Computed values

| compound | system | functional | remark | O 1s BE shift vs. mean O BE of the defect-free film [eV] |
|---|---|---|---|---|
| amorphous Ga-Zn oxide (Ga:Zn = 1:5) | O atom (neighbours Zn at 1.79 Å (which has 3 O), Zn at 1.91 Å (4 O), Zn at 1.91 Å (4 O); 3.02 Å from the defect) at an O vacancy (charge 0; the missing O was bonded to 1 Ga and 2 Zn; nearest metals Ga at 1.5 Å, Zn at 1.5 Å, Zn at 2.2 Å, Zn at 3.2 Å and Zn at 3.6 Å) | HSE06 ΔSCF on r2SCAN geometries | not checked against measurements; a learned potential made the glass | -0.54 |